Computed values

[SCAN] GeNiPtSi (Pm, #6), -1.2% (001) biaxial strain: computed band-gap energy = 0.00 eV